Within DFT-PBEsol, Zr2Ta3Ir (R-3m) is found to have a calculated band gap of 0.00 eV.

Within SevenNet-0 (machine-learned potential), LuHgOS (Cmme, #67) is found to have a lowest zone-center optical phonon frequency (negative if imaginary) of -83.29 cm-1.

Ga5BSb6 (Pmm2, #25) was studied in DFT-PBEsol, where its lowest zone-center optical phonon frequency (negative if imaginary) equals 42.55 cm-1.

Within BLYP, K4SeSO6 (P3m1, #156) is found to have a ⟨ε∞⟩ of 2.519, a n∞ (orientational average) of 1.587 and a birefringence Δn (ne − no) of -0.046.

Within DFT-PBEsol, LaPdZn2Al (Imm2) is found to have a lowest zone-center optical phonon frequency (negative if imaginary) of 77.55 cm-1.

Within r2SCAN+D3(BJ)-ATM, Zr3B4 (Immm, #71) is found to have a volume of 12.0 Å^3/atom.

MgHgPb2As3P (P1) was studied in PET-OMAD-S+D3(BJ) (machine-learned potential), where its volume equals 27.4 Å^3/atom.

Within DFT-PBEsol, YNiGa2 (R-3m, #166) is found to have a D(E) averaged from about 0.2 eV below to about 0.2 eV above EF of 0.537 states/eV per atom, a mean carrier speed at the Fermi energy of 4.568 10⁵ m/s, a Voigt–Reuss–Hill shear modulus of 52.74 GPa, a Hill Young's modulus EH of 134.6 GPa, an elastic stiffness c11 of 205.8 GPa and an elastic stiffness c12 of 72.83 GPa.

Within DFT-PBEsol, Cs2SrMgBr6 (Fm-3m, #225) is found to have a volume of 35.0 Å^3/atom.

W10CuAg (Immm, #71) was studied in DFT-HSE06, where its calculated band gap equals 0.00 eV.

Within LAK, Mg4NbBiN6 (Cm) is found to have a calculated band gap of 1.97 eV.

CSi3 (P-3m1, #164) was studied in DFT-PBEsol, where its volume equals 14.5 Å^3/atom.

Within AM05, MoP2 (C2/m) (+3% biaxial strain in the (001) plane) is found to have a D(E) averaged from about 0.2 eV below to about 0.2 eV above EF of 0.331 states/eV per atom.

Within DFT-r2SCAN, BaAgSi2P3 (P2_1/m, #11) (remark: without LO-TO splitting) is found to have a highest-frequency Γ mode without LO–TO splitting of 497 cm-1.

Within DFT-r2SCAN, ZrPd2P2 (P-3m1, #164) is found to have a room-temperature resistivity of 23.9 uOhm cm.

CdZr2Al (P4/mmm, #123) was studied in BEEF-vdW, where its volume equals 20.6 Å^3/atom.